Computed values

## cubic diamond (C)
PBE results
remark: without LO-TO splitting
top zone-centre optical mode: 1292 cm^-1
expt.: highest zone-centre phonon = 1332 cm⁻¹ (diamond, single crystal, Raman)

## SbIn2P3 (space group P-6m2), on the lattice of SbIn2As3
PBE results
remark: doubtful
N(E) within ~0.2 eV of EF: 0.477 states/eV per atom

## SnGeSb₄Te₈, atomically thin sheet
PBEsol results
ionization potential (IP): 4.68 eV

## Hf3ZrO8 (space group I-42m), +2% biaxial strain in the (001) plane
PBE results
V/N: 11.7 Å^3/atom